According to r²SCAN+rVV10, the etch step (*Si)3Si• + HF(g) → (*Si)3SiF + H(g) (the dangling bond taking F from HF) on (111) surface of silicon with one F atop every top-layer Si atom (in-plane supercell area: 1.15 nm2) has a change in zero-point energy from the separated reactants to the separated products of -0.18 eV.
At the r²SCAN+rVV10 level, the etch step *TiCl2 + *Cl → TiCl3(g) (the Ti is an adatom, and takes Cl from the terrace) on Ti(0001) with 5.1 Cl per nm² on its terrace (1.19 nm² cell) (remark: r2SCAN+rVV10's magnetism here may be an artefact; the open-shell product is less sure) shows a zero-point energy correction to the reaction energy, products separated of -0.05 eV.